## Nb5Te8 (space group C2/m, no. 12)
r2SCAN+rVV10 results
density: 7.41 g/cm³
energy above competing phases: 33 meV/atom
cohesive energy: 4.67 eV/atom
states at Fermi level: 0.30 per eV per atom

## Ac3Mg2Au3In (space group Amm2, no. 38)
r²SCAN results
density: 9.67 g/cm³
energy above competing phases: -5 meV/atom
cohesive energy: 3.70 eV/atom
states at Fermi level: 0.69 per eV per atom

## Bi14CrO24 (space group P1, no. 1)
r²SCAN results
density: 8.53 g/cm³
energy above competing phases: -2 meV/atom
cohesive energy: 4.03 eV/atom

## CsSmO2 (space group P63/mmc)
r²SCAN results
density: 6.70 g/cm³
energy above competing phases: -58 meV/atom